* shorted metal/Zn0.67Mg0.33O/metal structure ((0001)-oriented wurtzite film, Hf(0001) electrodes), 8 cation planes thick, ordered alloy with zigzag chains of the rarer cation, hcp Hf strained to fit the film, single domain, at the interface that the polarization points toward: r2SCAN+rVV10 (remark: not checked against measurements; an interface reacted; the film reconstructed here) areal density of contacts between oxygen in the film and hafnium in the electrode 55.1 per nm², shortest distance from a film oxygen atom to an electrode hafnium atom 2.07 Å, average O(film)–Hf(electrode) contact distance 2.23 Å, areal density of contacts between zinc in the film and hafnium in the electrode 22.0 per nm², shortest distance from a film zinc atom to an electrode hafnium atom 2.88 Å, average Zn(film)–Hf(electrode) contact distance 2.90 Å